* chalcopyrite cadmium tin arsenide (space group No. 122), temperature: 300: Boltzmann equation in r2SCAN mean relative phonon linewidth at 300 K (BTE, r2SCAN) 1.33 %, fraction of the phonon thermal conductivity carried by interband tunneling at 300 K (r2SCAN BTE) 1.42 %
* Tl2InGaTe4 (space group No. 15): Boltzmann equation in r2SCAN+rVV10 mean relative phonon linewidth at 300 K (BTE, r2SCAN) 13.99 %
* Ag2SiP2 (space group No. 122), temperature: 300: Boltzmann equation in r2SCAN mean relative phonon linewidth at 300 K (BTE, r2SCAN) 12.60 %
* hexagonal indium(III) nitride, temperature: 300, grain: 20: Boltzmann equation in r2SCAN+rVV10 mean relative phonon linewidth at 300 K (BTE, r2SCAN) 0.22 %, fraction of the phonon thermal conductivity carried by interband tunneling at 300 K (r2SCAN BTE) 0.04 %
* CsInWO4Br2 (space group No. 12), temperature: 300: Boltzmann equation in r2SCAN mean relative phonon linewidth at 300 K (BTE, r2SCAN) 8.92 %
* Cu3V4WO16 (space group No. 2), temperature: 300: Boltzmann equation in r2SCAN mean relative phonon linewidth at 300 K (BTE, r2SCAN) 2.66 %, fraction of the phonon thermal conductivity carried by interband tunneling at 300 K (r2SCAN BTE) 30.33 %
* Na6Ni3Si34 (space group No. 166), temperature: 300: Boltzmann equation in r2SCAN mean relative phonon linewidth at 300 K (BTE, r2SCAN) 1.12 %, fraction of the phonon thermal conductivity carried by interband tunneling at 300 K (r2SCAN BTE) 7.52 %
* Tl2ZnSiTe4 (space group I-42m), temperature: 300: Boltzmann equation in r2SCAN mean relative phonon linewidth at 300 K (BTE, r2SCAN) 21.60 %
* FeAlN2 (space group No. 115): Boltzmann equation in r2SCAN mean relative phonon linewidth at 300 K (BTE, r2SCAN) 0.30 %
* Ba3BiN (space group No. 166), temperature: 300: Boltzmann equation in r2SCAN+rVV10 mean relative phonon linewidth at 300 K (BTE, r2SCAN) 9.08 %
* CdTe3 (space group No. 9), temperature: 300: Boltzmann equation in r2SCAN+rVV10 mean relative phonon linewidth at 300 K (BTE, r2SCAN) 8.66 %
* Zn2AuInSn2Te8 (space group No. 12): Boltzmann equation in r2SCAN+rVV10 mean relative phonon linewidth at 300 K (BTE, r2SCAN) 11.77 %
* KTlTe (space group No. 62), temperature: 300: Boltzmann equation in r2SCAN+rVV10 mean relative phonon linewidth at 300 K (BTE, r2SCAN) 6.91 %
* BiTa3S6 (space group No. 189), temperature: 300: Boltzmann equation in r2SCAN mean relative phonon linewidth at 300 K (BTE, r2SCAN) 0.73 %, fraction of the phonon thermal conductivity carried by interband tunneling at 300 K (r2SCAN BTE) 2.50 %
* CsRb2Ag2GaSeS3 (space group P21/c), temperature: 300: Boltzmann equation in r2SCAN mean relative phonon linewidth at 300 K (BTE, r2SCAN) 8.95 %
* ScTa3S6 (space group P63/mcm), temperature: 300: Boltzmann equation in r2SCAN mean relative phonon linewidth at 300 K (BTE, r2SCAN) 0.41 %, fraction of the phonon thermal conductivity carried by interband tunneling at 300 K (r2SCAN BTE) 0.60 %
* MnCN2 (space group P63/mmc), temperature: 300: Boltzmann equation in r2SCAN mean relative phonon linewidth at 300 K (BTE, r2SCAN) 2.30 %, fraction of the phonon thermal conductivity carried by interband tunneling at 300 K (r2SCAN BTE) 5.00 %
* Tb4Mn3GeO14 (space group No. 166), temperature: 300: Boltzmann equation in r2SCAN+rVV10 mean relative phonon linewidth at 300 K (BTE, r2SCAN) 2.38 %, fraction of the phonon thermal conductivity carried by interband tunneling at 300 K (r2SCAN BTE) 10.51 %
* iseite (Mn2Mo3O8), temperature: 300: Boltzmann equation in r2SCAN mean relative phonon linewidth at 300 K (BTE, r2SCAN) 1.23 %, fraction of the phonon thermal conductivity carried by interband tunneling at 300 K (r2SCAN BTE) 3.00 %
* Cu3Au3Ta2Se8 (space group No. 160), temperature: 300: Boltzmann equation in r2SCAN mean relative phonon linewidth at 300 K (BTE, r2SCAN) 5.32 %, fraction of the phonon thermal conductivity carried by interband tunneling at 300 K (r2SCAN BTE) 19.55 %
* Ag3Sn5P6 (space group No. 217), temperature: 300: Boltzmann equation in r2SCAN+rVV10 mean relative phonon linewidth at 300 K (BTE, r2SCAN) 4.52 %
* CoIr2Se4 (space group Fd-3m), temperature: 300: Boltzmann equation in r2SCAN mean relative phonon linewidth at 300 K (BTE, r2SCAN) 0.35 %, fraction of the phonon thermal conductivity carried by interband tunneling at 300 K (r2SCAN BTE) 1.14 %
* Y3Ag2AuTe6 (space group No. 157), temperature: 300: Boltzmann equation in r2SCAN mean relative phonon linewidth at 300 K (BTE, r2SCAN) 16.82 %
* K2SrBeI4Br2 (space group Cmc21): Boltzmann equation in r2SCAN mean relative phonon linewidth at 300 K (BTE, r2SCAN) 11.02 %
* CsBa2Br5 (space group No. 63), temperature: 300: Boltzmann equation in r2SCAN mean relative phonon linewidth at 300 K (BTE, r2SCAN) 6.27 %
* RbBaSb (space group No. 216): Boltzmann equation in r2SCAN mean relative phonon linewidth at 300 K (BTE, r2SCAN) 36.40 %
* Ra6YAc(BO3)6 (space group No. 148), temperature: 300: Boltzmann equation in r2SCAN mean relative phonon linewidth at 300 K (BTE, r2SCAN) 8.48 %
* Li2NiSi2 (space group I41/amd), temperature: 300: Boltzmann equation in r2SCAN mean relative phonon linewidth at 300 K (BTE, r2SCAN) 2.07 %, fraction of the phonon thermal conductivity carried by interband tunneling at 300 K (r2SCAN BTE) 8.76 %
* Cs2WO2F4 (space group No. 15), temperature: 300: Boltzmann equation in r2SCAN mean relative phonon linewidth at 300 K (BTE, r2SCAN) 9.50 %
* CsNaGd2S4 (space group R-3m), temperature: 300: Boltzmann equation in r2SCAN+rVV10 mean relative phonon linewidth at 300 K (BTE, r2SCAN) 1.78 %, fraction of the phonon thermal conductivity carried by interband tunneling at 300 K (r2SCAN BTE) 2.59 %
* ZnBeMn2Ga4Mo3O16 (space group No. 156), temperature: 300: Boltzmann equation in r2SCAN mean relative phonon linewidth at 300 K (BTE, r2SCAN) 1.42 %, fraction of the phonon thermal conductivity carried by interband tunneling at 300 K (r2SCAN BTE) 4.02 %
* MnGe7O16 (space group Cmmm), temperature: 300: Boltzmann equation in r2SCAN mean relative phonon linewidth at 300 K (BTE, r2SCAN) 0.86 %